First-principles data

At the PBEsol+SOC level, Ga₂BSbAs₂ in P3m1 shows a harmonic average of the effective mass of holes over crystal directions of 0.109 mₑ. According to GGA-PBEsol, Ge₂Ga₂Te₅ in P-3m1 (+3% biaxial strain parallel to (0001)) (remark: doubtful) has a DOS near EF (about ±0.2 eV) of 0.406 states/eV per atom. At the PET-MAD-S 1.6+D3(BJ) (machine-learned potential) level, 2H-WSSe (+1.5% shear, axes [1-100] and [11-20]) shows an energy relative to the unstrained structure of 1.207 meV/atom and a σ_shear of 1.322 GPa. At the PET-OMAD-S (machine-learned potential) level, Ta3B2Si in P-3m1 shows an atomic volume of 13.5 A^3/atom.